CaZnOTe (P6_3mc, No. 186) was studied in PBEsol+U, where its electron effective mass equals 0.25 mₑ.
CsLiMgS2 (I-4m2, No. 119) was studied in LAK, where its electron effective mass equals 0.47 mₑ.
Within LDA, SrLa2ZrO6 (R-3, No. 148) is found to have an electron effective mass of 0.54 mₑ.
Within r2SCAN, CdZn4S5 (R3m, No. 160) is found to have an electron effective mass of 0.19 mₑ.
Al4NP2As (R3m, No. 160) was studied in r2SCAN (remark: doubtful: the gap is so narrow that the bands may be inverted), where its electron effective mass equals 0.19 mₑ.
Mg3ZnSe2Te2 (R3m, No. 160) was studied in HSE06, where its electron effective mass equals 0.17 mₑ.
Within r²SCAN+rVV10, NiC2N2Se2 (C2/m, No. 12) (remark: doubtful) is found to have an electron effective mass of 1.14 mₑ.
ScSn2TaO6 (Amm2) was studied in PBEsol, where its electron effective mass equals 0.37 mₑ.
Within PBEsol, Li2ZnBr4 (I-4) is found to have an electron effective mass of 0.38 mₑ.
RbClF (I4/mmm, No. 139) was studied in r2SCAN, where its electron effective mass equals 1.77 mₑ.
Within LDA, Mg4TiSiO8 (F-43m, No. 216) (remark: doubtful) is found to have an electron effective mass of 3.46 mₑ.
In3P2As (I-4m2) was studied in r2SCAN, where its electron effective mass equals 0.05 mₑ.
Al4PAs3 (Amm2) was studied in r2SCAN, where its electron effective mass equals 0.31 mₑ.
Within r2SCAN, FrKBr2 (R-3m, No. 166) is found to have an electron effective mass of 0.37 mₑ.
YIn2AlN4 (Pm, No. 6) was studied in r2SCAN, where its electron effective mass equals 0.16 mₑ.
CsTl2NbSe4 (I-42m) was studied in r2SCAN (remark: doubtful), where its electron effective mass equals 1.13 mₑ.
Within rVV10, Pb3Cl3IBr2 (R3, No. 146) is found to have an electron effective mass of 0.41 mₑ.
Within PBEsol, Li2CaOS (P4/mmm, No. 123) is found to have an electron effective mass of 0.44 mₑ.
Within PBEsol, Rb4IrO4 (C2/m, No. 12) (remark: doubtful: the gap is so narrow that the bands may be inverted) is found to have an electron effective mass of 4.57 mₑ.
Within r²SCAN+D3(BJ)-ATM, Ca2LaBiO6 (C2/m) is found to have an electron effective mass of 0.58 mₑ.
RbCuSe (P63/mmc) was studied in OFR2, where its electron effective mass equals 0.09 mₑ.
InSbGeSe4 (R3m, No. 160) was studied in LAK, where its electron effective mass equals 0.27 mₑ.
KRhO2 (R3m) was studied in TASK, where its electron effective mass equals 1.80 mₑ.
Within LDA, B4As3P (P-43m) is found to have an electron effective mass of 0.31 mₑ.